1. MgV2Br6 (C2/m), in the MgV2Cl6 lattice: HSE06+D3(BJ) magnetic moment 0.67 μB/atom
2. MnCoPtNi (Pmmm), -0.75% biaxial strain in the (001) plane: optB86b-vdW magnetic moment 1.09 μB/atom